Relaxed structures from a DFT study of an O vacancy holding one H in amorphous In-Sn-Zn oxide (In:Sn:Zn = 3:1:2)

They can include metastable forms and reference structures, such as a clean host or a free molecule. Learned potentials proposed many of the starting structures, and made any amorphous part.

A periodic cell (In30O85Sn10Zn20), relaxed in r2SCAN:
145
Lattice="12.2868 0 0 0 12.2868 0 0 0 12.2868" pbc="T T T"
O 10.075 3.853 0.075
In 6.856 7.52 0.097
In 7.99 4.349 0.217
O 10.72 8.554 0.215
O 4.231 0.13 0.335
Zn 6.624 1.116 0.401
O 8.711 1.15 0.376
O 3.423 9.694 0.411
In 2.191 11.461 0.548
O 1.786 1.387 0.61
O 6.856 11.344 0.648
O 6.47 3.037 0.854
Zn 3.712 2.012 0.962
Zn 5.082 10.587 1.035
Zn 4.874 4.898 1.093
O 8.148 6.264 1.274
Zn 9.806 7.235 1.301
Sn 3.537 7.82 1.278
Zn 11.159 10.263 1.282
O 11.182 5.855 1.386
O 1.375 7.927 1.417
O 5.55 8.356 1.409
O 9.53 11.232 1.655
O 11.099 2.087 1.817
Zn 0.782 2.238 2.012
O 3.545 5.979 2.123
Zn 0.701 6.167 2.249
Sn 10.631 4.088 2.324
O 8.635 3.53 2.435
In 9.31 1.073 2.485
In 7.77 10.242 2.453
O 4.622 2.353 2.629
O 0.502 4.193 2.577
O 1.724 11.088 2.571
O 8.731 8.405 2.711
O 7.194 1.097 2.826
Sn 6.582 3.057 2.908
O 5.987 4.994 2.935
O 11.658 9.666 3.032
O 5.73 10.625 3.02
O 3.267 8.479 3.2
Sn 1.355 9.148 3.229
In 7.602 6.497 3.462
O 1.562 1.778 3.797
O 9.8 6.259 3.848
O 0.476 7.341 3.94
Zn 4.955 9.063 3.909
In 10.598 8.143 3.952
In 6.103 0.083 4.242
In 4.202 5.796 4.155
O 10.784 3.685 4.325
In 3.65 2.358 4.439
O 8.066 10.927 4.426
O 9.859 0.881 4.485
O 2.849 4.202 4.522
O 5.761 7.289 4.467
In 1.699 12.081 4.456
O 3.982 0.311 4.706
In 0.716 3.646 4.684
O 6.176 2.689 4.938
O 1.796 9.971 5.049
O 7.717 5.355 5.335
In 10.032 11.288 5.282
In 9.985 5.178 5.652
Zn 1.028 6.732 5.727
O 8.099 8.195 5.699
O 10.928 9.222 5.748
O 12.125 11.763 5.708
Zn 10.233 2.226 5.828
O 4.734 9.705 5.75
O 3.045 6.544 5.904
O 0.072 5.129 6.115
In 7.055 10.03 6.145
O 12.216 2.502 6.348
O 6.2 11.959 6.306
Sn 6.99 3.814 6.505
O 5.253 5.087 6.515
In 6.59 6.92 6.52
O 2.17 0.606 6.637
In 3.982 11.554 6.618
In 0.504 9.934 6.732
O 9.072 3.556 6.783
In 3.353 8.458 6.783
O 9.056 10.653 7.052
O 1.098 8.015 7.203
In 9.576 8.433 7.162
Sn 0.253 0.728 7.317
O 2.68 3.554 7.293
O 10.096 6.431 7.346
O 10.528 0.952 7.646
O 2.696 10.241 7.649
Sn 3.552 5.33 7.687
O 6.332 8.803 7.707
In 0.559 4.015 7.907
Zn 6.354 0.585 8.031
O 6.638 2.495 7.98
Zn 3.102 1.878 8.118
O 7.307 5.599 8.083
O 4.425 0.389 8.359
O 4.062 7.227 8.361
O 0.15 11.263 8.507
In 9.306 11.871 8.73
O 1.757 5.573 8.832
O 0.741 2.011 8.86
In 9.272 5.258 8.905
O 8.703 8.633 9.019
Zn 0.859 7.383 9.068
O 7.288 11.432 9.22
Zn 10.698 2.197 9.292
O 11.058 4.123 9.252
Zn 1.899 10.584 9.352
Sn 6.85 9.454 9.547
O 4.353 4.689 9.571
Zn 7.499 2.364 9.785
O 11.677 8.553 9.791
O 9.096 1.323 9.928
In 6.213 5.582 9.883
O 3.191 1.995 10.117
O 1.976 8.806 10.126
O 5.011 10.184 10.184
O 7.897 4.207 10.318
O 6.103 7.682 10.347
In 3.986 8.318 10.261
In 4.386 0.006 10.467
O 10.01 10.783 10.485
Sn 9.879 8.494 10.63
Zn 11.892 11.406 10.564
Zn 4.714 3.05 10.733
O 9.754 6.426 10.68
O 2.107 11.973 10.68
O 5.961 1.538 10.775
Sn 1.341 1.781 10.877
O 11.712 1.071 10.989
In 2.469 5.142 11.026
O 0.709 6.422 11.207
O 0.888 3.716 11.268
In 11.422 5.096 11.343
O 8.036 9.16 11.493
O 3.537 6.885 11.729
In 0.584 8.451 11.75
In 8.656 11.445 11.927
O 6.179 5.536 12.002
Zn 10.39 1.933 12.104
O 0.287 10.556 12.236
O 3.719 3.775 12.261

A periodic cell (In30O85Sn10Zn20), relaxed in r2SCAN:
145
Lattice="12.2868 0 0 0 12.2868 0 0 0 12.2868" pbc="T T T"
O 10.091 3.686 0.018
O 3.753 3.72 0.101
O 8.69 1.004 0.22
In 8.019 4.301 0.237
O 10.887 8.403 0.195
O 3.293 9.53 0.198
O 4.268 0.016 0.302
In 7.02 7.494 0.263
Zn 6.662 1.048 0.446
Zn 5.133 10.351 0.351
O 1.903 1.346 0.64
In 2.22 11.408 0.574
O 6.793 11.248 0.798
O 6.476 2.989 0.927
Zn 3.83 1.916 1.022
Zn 4.936 4.872 1.159
O 11.251 5.705 1.348
O 8.291 6.123 1.33
Sn 3.585 7.791 1.336
O 5.535 8.498 1.256
Zn 11.212 10.141 1.325
Zn 9.968 7.186 1.545
O 1.452 7.762 1.482
O 9.574 11.143 1.561
O 11.184 1.968 1.914
Zn 0.836 2.132 2.007
Sn 10.714 3.914 2.198
In 9.424 0.914 2.337
O 3.799 6.032 2.268
O 8.714 3.426 2.402
Zn 0.699 6.059 2.362
O 8.456 8.353 2.536
In 7.788 10.306 2.479
O 1.554 10.989 2.547
O 0.58 4.073 2.562
O 7.302 0.965 2.796
O 4.78 2.006 2.805
Sn 6.743 2.965 2.962
O 11.574 9.283 3.006
O 6.081 4.875 3.053
O 3.322 8.719 3.102
Sn 1.297 9.001 3.304
In 7.649 6.422 3.443
O 1.527 1.723 3.847
O 6.185 10.468 3.785
O 9.846 6.581 3.866
O 0.879 7.129 3.978
In 5.867 0.227 4.099
Zn 4.913 9.017 4.059
In 9.937 8.648 4.229
O 10.815 3.872 4.261
In 4.349 5.717 4.318
O 9.804 0.9 4.42
O 8.814 10.493 4.385
In 1.628 11.987 4.417
In 3.522 2.285 4.458
O 2.889 4.173 4.468
O 5.873 7.283 4.539
O 3.849 0.228 4.742
In 0.743 3.679 4.686
O 6.421 2.638 4.999
O 1.749 9.936 5.068
O 7.88 5.409 5.365
Zn 10.295 2.369 5.471
In 10.131 5.384 5.597
In 10.116 11.549 5.643
O 12.216 11.82 5.745
Zn 1.138 6.7 5.795
O 8.31 8.254 5.854
O 4.609 9.652 5.869
O 3.163 6.483 6.018
O 11 9.347 5.979
In 7.176 10.084 5.96
O 0.119 5.12 6.15
O 6.271 11.995 6.135
O 12.166 2.509 6.356
Sn 7.101 3.918 6.491
O 5.338 5.084 6.477
In 6.738 7.02 6.571
O 2.194 0.614 6.746
In 3.923 11.488 6.658
O 9.19 3.515 6.757
In 0.565 9.912 6.824
In 3.378 8.396 6.97
O 2.751 3.541 7.248
O 8.924 10.709 7.23
O 1.208 7.969 7.253
Sn 0.259 0.751 7.379
O 10.1 6.448 7.354
O 10.458 0.781 7.486
Zn 6.209 0.989 7.477
In 9.818 8.525 7.483
Sn 3.625 5.286 7.733
O 6.355 8.943 7.665
O 2.683 10.221 7.775
In 0.567 3.999 7.949
O 6.712 2.664 8.005
Zn 3.031 1.863 8.147
O 7.314 5.65 8.12
O 4.541 0.414 8.291
Zn 10.021 2.58 8.336
O 4.14 7.176 8.513
O 0.136 11.282 8.547
O 0.849 2.019 8.866
O 1.815 5.508 8.85
In 9.333 11.873 8.897
In 9.278 5.442 8.977
Zn 0.736 7.319 9.075
O 10.991 4.133 9.152
O 8.578 8.389 9.157
O 11.319 8.411 9.204
Zn 1.831 10.569 9.441
O 4.405 4.655 9.628
Sn 6.845 9.391 9.563
O 9.153 1.544 9.743
Zn 7.409 2.386 9.861
O 7.526 11.27 9.876
In 6.208 5.657 9.961
O 3.217 1.991 10.141
O 1.846 8.746 10.114
O 7.867 4.239 10.348
In 4.397 0.067 10.405
In 3.908 8.325 10.395
O 5.032 10.195 10.358
O 6.072 7.728 10.486
O 10.122 10.679 10.53
Sn 9.933 8.433 10.679
Zn 11.925 11.392 10.674
O 2.158 11.965 10.702
O 5.958 1.548 10.842
Zn 4.71 3.061 10.821
O 9.78 6.371 10.794
Sn 1.34 1.752 10.907
In 2.458 5.118 11.011
O 0.617 6.443 11.044
O 11.809 0.96 11.16
O 0.912 3.708 11.288
In 11.417 5.021 11.356
Zn 10.155 1.867 11.529
O 8.19 9.036 11.69
O 3.464 6.807 11.787
In 0.746 8.361 11.906
In 8.54 11.231 11.88
O 6.22 5.562 12.095
O 0.351 10.449 12.266

A periodic cell (In30O85Sn10Zn20), relaxed in r2SCAN:
145
Lattice="12.2868 0 0 0 12.2868 0 0 0 12.2868" pbc="T T T"
O 10.102 3.688 0.014
O 3.746 3.693 0.101
O 8.683 1.021 0.224
O 10.912 8.397 0.17
O 3.279 9.524 0.186
O 4.277 0.023 0.347
In 8.005 4.275 0.26
In 7.033 7.488 0.267
Zn 5.128 10.335 0.351
Zn 6.644 1.035 0.487
In 2.223 11.415 0.579
O 1.907 1.354 0.652
O 6.79 11.238 0.792
O 6.425 2.982 0.958
Zn 3.817 1.936 1.148
Zn 4.933 4.85 1.14
O 5.524 8.486 1.227
O 11.274 5.713 1.302
O 8.31 6.115 1.325
Sn 3.575 7.783 1.3
Zn 11.214 10.15 1.301
O 1.444 7.743 1.45
Zn 9.987 7.188 1.548
O 9.574 11.149 1.555
O 11.197 1.948 1.916
Zn 0.858 2.104 2.059
Sn 10.723 3.903 2.154
O 3.799 6.029 2.215
In 9.407 0.931 2.335
Zn 0.724 6.049 2.349
O 8.71 3.399 2.376
O 0.567 4.069 2.511
O 8.445 8.366 2.515
In 7.782 10.324 2.482
O 1.565 11.004 2.553
O 7.266 0.958 2.787
O 4.738 2.047 2.971
Sn 6.716 2.964 2.994
O 11.579 9.283 2.979
O 6.089 4.887 3.052
O 3.314 8.699 3.078
Sn 1.298 9.011 3.295
In 7.653 6.433 3.431
O 9.87 6.613 3.83
O 6.16 10.476 3.771
O 1.566 1.763 3.912
O 0.894 7.128 3.965
Zn 4.903 9.012 4.041
In 5.783 0.233 4.068
O 10.818 3.895 4.226
In 9.94 8.675 4.211
In 4.336 5.736 4.255
O 9.797 0.911 4.417
O 2.837 4.241 4.374
O 8.81 10.506 4.382
In 1.656 12.014 4.427
O 5.877 7.29 4.499
In 0.74 3.698 4.632
O 3.812 0.237 4.811
In 3.55 2.383 4.816
O 6.481 2.66 5.03
O 1.744 9.939 5.057
O 7.931 5.428 5.35
Zn 10.311 2.39 5.435
In 10.149 5.423 5.567
In 10.121 11.562 5.641
O 12.22 11.83 5.748
Zn 1.181 6.672 5.774
O 8.304 8.267 5.843
O 4.603 9.597 5.866
In 7.161 10.1 5.95
O 3.187 6.427 6.021
O 11.007 9.355 5.969
O 0.113 5.119 6.13
O 6.243 12.002 6.113
O 12.176 2.519 6.355
O 5.439 5.154 6.434
Sn 7.158 3.932 6.489
In 6.741 7.026 6.55
O 9.235 3.531 6.737
In 3.939 11.44 6.673
O 2.189 0.562 6.807
In 0.582 9.906 6.814
O 3.45 3.214 6.917
In 3.405 8.327 7.001
O 8.915 10.713 7.219
O 1.204 7.927 7.256
Sn 0.259 0.752 7.391
O 10.14 6.458 7.355
O 10.46 0.776 7.496
Zn 6.179 1.008 7.462
In 9.804 8.539 7.465
Sn 3.732 5.131 7.642
O 6.344 8.937 7.665
O 2.687 10.164 7.769
O 6.803 2.646 7.992
In 0.348 4.001 7.951
O 7.339 5.649 8.119
Zn 3.062 1.809 8.166
O 4.582 0.33 8.326
Zn 9.919 2.554 8.321
O 4.116 7.077 8.531
O 0.151 11.284 8.553
O 1.947 5.136 8.687
O 0.895 2.068 8.834
In 9.325 11.86 8.896
In 9.27 5.48 8.983
Zn 0.672 7.428 9.051
O 8.571 8.377 9.15
O 10.91 4.108 9.185
O 11.286 8.499 9.175
Zn 1.865 10.603 9.43
O 4.467 4.581 9.596
Sn 6.841 9.38 9.564
O 9.143 1.52 9.759
Zn 7.405 2.383 9.878
O 7.525 11.254 9.877
In 6.217 5.646 9.961
O 3.229 1.997 10.131
O 1.853 8.775 10.096
In 4.419 0.052 10.436
O 7.869 4.235 10.37
In 3.911 8.298 10.369
O 5.034 10.17 10.375
O 6.076 7.711 10.48
O 10.121 10.697 10.543
Sn 9.927 8.461 10.673
Zn 11.935 11.397 10.663
O 2.183 11.978 10.709
O 0.634 6.45 10.834
O 9.811 6.396 10.782
O 5.977 1.522 10.864
Sn 1.359 1.774 10.912
Zn 4.734 3.025 10.861
In 2.499 5.07 10.901
O 11.825 0.978 11.119
O 0.913 3.733 11.28
In 11.429 5.049 11.364
Zn 10.165 1.863 11.529
O 3.422 6.784 11.742
O 8.19 9.036 11.686
In 0.765 8.349 11.874
In 8.533 11.246 11.879
O 6.223 5.558 12.1
O 0.361 10.449 12.252

A periodic cell (HIn30O84Sn10Zn20, charge +1), relaxed in r2SCAN:
145
Lattice="12.2868 0 0 0 12.2868 0 0 0 12.2868" pbc="T T T"
O 3.752 3.697 0.049
O 10.089 3.651 0.001
O 8.582 0.967 0.202
In 8.025 4.328 0.219
O 10.869 8.373 0.212
Zn 6.58 1.218 0.334
In 6.99 7.494 0.274
O 4.79 0.144 0.381
O 3.372 9.686 0.371
In 2.084 11.362 0.576
O 2.007 1.282 0.668
H 6.903 10.901 0.769
O 6.429 3.09 0.956
Zn 5.081 10.485 1.029
Zn 3.871 1.963 1.131
Zn 4.946 4.847 1.106
O 11.281 5.679 1.278
O 8.304 6.137 1.333
Sn 3.548 7.797 1.307
O 5.511 8.448 1.308
Zn 11.162 10.121 1.327
O 1.419 7.768 1.438
Zn 10.005 7.15 1.614
O 9.517 11.154 1.606
O 11.203 1.904 1.873
Zn 0.879 2.07 2.034
Sn 10.747 3.867 2.128
O 3.782 6.008 2.168
In 9.366 0.97 2.341
Zn 0.731 6.026 2.333
O 8.736 3.323 2.376
O 0.579 4.034 2.478
O 8.421 8.384 2.589
In 7.776 10.328 2.553
O 1.508 10.987 2.571
O 7.226 0.93 2.699
O 4.737 2.083 2.97
Sn 6.73 2.974 2.987
O 11.521 9.3 3.032
O 5.748 10.623 3.043
O 6.093 4.899 3.066
O 3.273 8.611 3.14
Sn 1.259 8.993 3.313
In 7.636 6.437 3.424
O 9.877 6.624 3.815
In 5.686 0.238 3.94
O 1.541 1.762 3.906
O 0.839 7.108 3.954
Zn 4.933 9.043 3.968
O 10.826 3.886 4.201
In 4.32 5.764 4.212
In 9.879 8.678 4.269
O 9.79 0.884 4.42
O 2.818 4.263 4.364
In 1.611 12.017 4.434
O 5.883 7.331 4.48
O 8.585 10.524 4.484
In 0.73 3.697 4.614
O 3.762 0.259 4.79
In 3.518 2.404 4.809
O 6.535 2.66 5.009
O 1.741 9.932 5.066
O 7.954 5.45 5.334
Zn 10.311 2.386 5.413
In 10.176 5.427 5.553
In 10.065 11.57 5.692
Zn 1.179 6.677 5.768
O 4.714 9.663 5.795
O 12.197 11.826 5.773
O 8.32 8.269 5.91
O 6.239 11.992 5.949
O 3.192 6.464 5.98
O 10.945 9.428 6.001
O 0.119 5.113 6.117
In 7.137 10.089 6.138
O 12.16 2.51 6.364
O 5.441 5.163 6.404
Sn 7.182 3.951 6.454
In 6.737 7.009 6.528
In 3.93 11.468 6.645
O 9.267 3.55 6.72
O 2.182 0.567 6.824
In 0.576 9.916 6.822
O 3.436 3.23 6.904
In 3.449 8.361 6.93
O 1.194 7.94 7.248
Zn 6.184 1.036 7.285
O 8.858 10.743 7.297
Sn 0.254 0.751 7.409
O 10.179 6.462 7.354
O 10.451 0.74 7.527
In 9.818 8.527 7.517
Sn 3.728 5.156 7.613
O 6.303 8.875 7.694
O 2.707 10.158 7.73
O 6.837 2.63 7.911
In 0.365 3.998 7.941
Zn 3.101 1.801 8.148
O 7.352 5.649 8.092
O 4.646 0.35 8.26
Zn 9.956 2.553 8.299
O 4.106 7.099 8.48
O 0.207 11.283 8.594
O 1.949 5.151 8.675
O 0.873 2.062 8.853
In 9.286 5.472 8.963
Zn 0.684 7.44 9.043
In 9.266 11.89 8.962
O 10.929 4.109 9.184
O 8.547 8.404 9.175
O 11.279 8.507 9.227
Zn 1.95 10.618 9.434
O 4.463 4.625 9.564
Sn 6.794 9.383 9.58
O 9.171 1.554 9.773
Zn 7.439 2.447 9.778
In 6.229 5.668 9.932
O 7.458 11.26 9.967
O 3.242 1.949 10.102
O 1.847 8.799 10.138
O 4.94 10.156 10.127
O 7.887 4.271 10.336
In 3.908 8.303 10.316
In 4.546 0.002 10.416
O 6.056 7.72 10.495
O 10.07 10.704 10.579
Zn 11.904 11.361 10.607
O 5.995 1.618 10.717
Sn 9.894 8.44 10.705
Zn 4.706 3.052 10.77
O 0.623 6.427 10.813
O 9.807 6.379 10.779
O 2.316 11.938 10.776
Sn 1.39 1.75 10.904
In 2.494 5.086 10.9
O 11.866 0.932 11.171
O 0.935 3.705 11.297
In 11.428 5.005 11.334
Zn 10.167 1.812 11.547
O 3.387 6.849 11.735
O 8.176 9.024 11.727
In 0.693 8.306 11.859
In 8.48 11.2 11.928
O 6.228 5.574 12.069
O 0.282 10.414 12.23

A periodic cell (HIn30O84Sn10Zn20, charge +1), relaxed in HSE06:
145
Lattice="12.2868 0 0 0 12.2868 0 0 0 12.2868" pbc="T T T"
O 3.754 3.701 0.039
O 10.087 3.662 -0.001
O 8.585 0.938 0.205
In 8.029 4.345 0.223
O 10.879 8.361 0.198
Zn 6.593 1.236 0.293
In 6.974 7.5 0.264
O 4.812 0.154 0.36
O 3.359 9.71 0.398
In 2.057 11.361 0.574
O 1.998 1.28 0.663
H 6.931 10.89 0.795
O 6.451 3.096 0.955
Zn 5.071 10.499 1.045
Zn 3.874 1.954 1.117
Zn 4.944 4.859 1.09
O 11.262 5.667 1.296
O 8.284 6.153 1.335
Sn 3.544 7.814 1.304
O 5.5 8.454 1.28
Zn 11.159 10.107 1.337
O 1.423 7.773 1.434
Zn 9.991 7.152 1.612
O 9.513 11.147 1.621
O 11.18 1.91 1.881
Zn 0.864 2.068 2.034
Sn 10.736 3.864 2.139
O 3.812 6.038 2.169
Zn 0.706 6.034 2.346
In 9.361 0.959 2.35
O 8.737 3.342 2.381
O 0.56 4.032 2.492
O 8.428 8.379 2.625
In 7.787 10.312 2.57
O 1.487 10.994 2.571
O 7.239 0.95 2.735
O 4.747 2.078 2.97
Sn 6.734 2.975 2.983
O 11.524 9.274 3.036
O 6.101 4.894 3.074
O 3.267 8.635 3.125
O 5.765 10.624 3.053
Sn 1.261 9.001 3.309
In 7.637 6.433 3.432
O 9.869 6.626 3.847
In 5.689 0.237 3.942
O 1.54 1.76 3.909
O 0.863 7.122 3.954
Zn 4.92 9.043 3.985
O 10.825 3.89 4.206
In 4.326 5.758 4.204
In 9.886 8.674 4.287
O 9.807 0.87 4.42
O 2.825 4.258 4.363
In 1.603 12.021 4.434
O 5.884 7.319 4.487
O 8.599 10.517 4.494
In 0.729 3.689 4.614
O 3.765 0.268 4.796
In 3.518 2.403 4.792
O 6.548 2.683 4.999
O 1.718 9.948 5.051
O 7.951 5.454 5.344
Zn 10.315 2.383 5.407
In 10.169 5.416 5.559
In 10.068 11.572 5.702
Zn 1.189 6.662 5.768
O 4.679 9.651 5.81
O 12.193 11.825 5.776
O 8.324 8.278 5.927
O 6.237 11.979 5.939
O 3.207 6.449 5.989
O 10.934 9.432 6.023
O 0.13 5.096 6.115
In 7.164 10.102 6.149
O 12.165 2.501 6.369
Sn 7.184 3.95 6.445
O 5.462 5.17 6.437
In 6.753 7.006 6.525
In 3.914 11.457 6.638
O 9.261 3.548 6.713
O 2.17 0.554 6.819
In 0.576 9.921 6.811
O 3.469 3.225 6.891
In 3.43 8.352 6.934
O 1.187 7.946 7.239
Zn 6.157 1.034 7.278
O 10.175 6.457 7.349
O 8.854 10.776 7.298
Sn 0.253 0.742 7.41
O 10.464 0.728 7.545
In 9.816 8.514 7.525
Sn 3.742 5.147 7.612
O 6.318 8.882 7.678
O 2.692 10.152 7.717
O 6.848 2.625 7.885
In 0.373 3.985 7.937
Zn 3.091 1.797 8.131
O 7.374 5.671 8.106
O 4.632 0.331 8.252
Zn 9.967 2.54 8.291
O 4.079 7.107 8.48
O 0.216 11.28 8.59
O 1.972 5.105 8.671
O 0.874 2.053 8.847
In 9.299 5.463 8.957
Zn 0.671 7.48 9.048
In 9.257 11.885 8.977
O 10.936 4.106 9.166
O 8.549 8.442 9.183
O 11.258 8.51 9.231
Zn 1.954 10.617 9.429
O 4.488 4.644 9.551
Sn 6.778 9.383 9.557
O 9.159 1.548 9.764
Zn 7.435 2.459 9.758
In 6.25 5.67 9.927
O 7.461 11.229 9.984
O 3.23 1.94 10.095
O 4.927 10.147 10.11
O 1.849 8.8 10.154
O 7.891 4.276 10.342
In 3.908 8.29 10.304
In 4.534 0.003 10.414
O 6.065 7.725 10.478
O 10.064 10.712 10.586
Zn 11.896 11.373 10.613
O 5.982 1.624 10.688
Zn 4.687 3.058 10.746
Sn 9.889 8.434 10.708
O 0.621 6.425 10.815
O 9.825 6.378 10.756
O 2.317 11.937 10.781
Sn 1.39 1.756 10.898
In 2.485 5.098 10.888
O 11.875 0.946 11.169
O 0.942 3.709 11.283
In 11.429 5.006 11.337
Zn 10.154 1.813 11.545
O 3.38 6.859 11.733
O 8.204 8.999 11.76
In 0.694 8.303 11.864
In 8.482 11.174 11.94
O 6.237 5.586 12.056
O 0.275 10.407 12.228

A periodic cell (In30O85Sn10Zn20), relaxed in HSE06:
145
Lattice="12.2868 0 0 0 12.2868 0 0 0 12.2868" pbc="T T T"
O 10.101 3.699 0.013
O 3.751 3.69 0.1
O 8.704 0.984 0.234
In 7.011 7.489 0.245
O 10.925 8.386 0.155
O 3.271 9.523 0.185
O 4.259 0.009 0.326
In 8.008 4.297 0.267
Zn 5.125 10.344 0.352
Zn 6.682 1.05 0.46
O 1.897 1.356 0.645
In 2.216 11.412 0.569
O 6.799 11.232 0.815
O 6.455 2.984 0.96
Zn 3.813 1.93 1.139
Zn 4.928 4.863 1.129
O 5.513 8.485 1.198
O 11.254 5.705 1.319
O 8.286 6.144 1.319
Sn 3.57 7.795 1.298
Zn 11.218 10.132 1.311
O 1.447 7.748 1.446
Zn 9.971 7.196 1.539
O 9.57 11.13 1.575
O 11.168 1.957 1.929
Zn 0.838 2.105 2.052
Sn 10.708 3.904 2.169
O 3.825 6.057 2.218
In 9.412 0.897 2.347
O 8.701 3.461 2.381
Zn 0.699 6.06 2.363
O 0.545 4.068 2.526
In 7.787 10.306 2.5
O 1.563 11.009 2.547
O 8.457 8.363 2.558
O 7.287 0.976 2.816
O 4.754 2.038 2.971
Sn 6.724 2.968 2.991
O 11.588 9.262 2.987
O 6.093 4.882 3.058
O 3.317 8.724 3.062
Sn 1.307 9.018 3.289
In 7.659 6.426 3.434
O 6.17 10.476 3.783
O 1.568 1.762 3.908
O 9.864 6.616 3.863
O 0.925 7.143 3.966
In 5.787 0.229 4.066
Zn 4.9 9.009 4.061
O 10.814 3.9 4.234
In 4.343 5.731 4.25
In 9.949 8.673 4.228
O 9.816 0.894 4.417
O 2.846 4.236 4.374
O 8.822 10.502 4.397
In 1.65 12.02 4.419
O 5.881 7.276 4.505
In 0.74 3.688 4.631
O 3.817 0.247 4.814
In 3.552 2.381 4.797
O 6.499 2.684 5.02
O 1.723 9.959 5.038
Zn 10.312 2.387 5.427
O 7.929 5.433 5.359
In 10.142 5.415 5.574
In 10.125 11.561 5.654
O 12.216 11.833 5.746
Zn 1.195 6.656 5.774
O 8.308 8.279 5.863
O 4.561 9.589 5.876
O 3.205 6.412 6.033
O 10.998 9.361 5.991
In 7.188 10.115 5.956
O 0.127 5.101 6.127
O 6.243 11.998 6.1
O 12.18 2.508 6.357
Sn 7.161 3.932 6.481
O 5.461 5.162 6.469
In 6.76 7.021 6.543
O 9.227 3.528 6.729
In 3.921 11.431 6.665
O 2.178 0.551 6.801
In 0.584 9.911 6.797
O 3.486 3.21 6.905
In 3.391 8.318 7.014
O 1.198 7.933 7.247
O 8.914 10.736 7.227
O 10.137 6.457 7.35
Sn 0.258 0.741 7.39
Zn 6.147 1.014 7.446
O 10.471 0.761 7.516
In 9.799 8.533 7.476
Sn 3.746 5.122 7.642
O 6.352 8.939 7.643
O 2.671 10.159 7.755
In 0.355 3.986 7.944
O 6.81 2.643 7.97
Zn 3.049 1.808 8.149
O 7.363 5.672 8.132
O 4.568 0.313 8.318
Zn 9.926 2.54 8.312
O 4.084 7.085 8.543
O 0.158 11.279 8.542
O 1.969 5.089 8.68
O 0.898 2.058 8.825
In 9.317 11.854 8.915
In 9.286 5.473 8.977
Zn 0.655 7.469 9.055
O 10.914 4.103 9.16
O 8.567 8.415 9.161
O 11.26 8.504 9.179
Zn 1.862 10.605 9.42
Sn 6.817 9.381 9.533
O 4.488 4.595 9.585
O 9.129 1.512 9.752
Zn 7.398 2.394 9.862
O 7.528 11.219 9.898
In 6.235 5.647 9.954
O 3.221 1.989 10.124
O 1.85 8.779 10.11
O 5.019 10.162 10.35
In 4.404 0.058 10.43
O 7.87 4.24 10.378
In 3.905 8.294 10.374
O 6.084 7.716 10.462
O 10.115 10.704 10.557
Sn 9.92 8.458 10.678
Zn 11.928 11.412 10.68
O 2.172 11.982 10.707
Zn 4.718 3.031 10.848
O 0.629 6.449 10.831
O 9.83 6.395 10.76
O 5.967 1.523 10.854
Sn 1.361 1.779 10.906
In 2.489 5.084 10.882
O 11.832 0.997 11.117
O 0.922 3.738 11.266
In 11.432 5.053 11.374
Zn 10.154 1.867 11.527
O 3.412 6.785 11.741
O 8.223 9.008 11.73
In 0.769 8.349 11.878
In 8.528 11.21 11.899
O 6.225 5.564 12.085
O 0.361 10.444 12.254
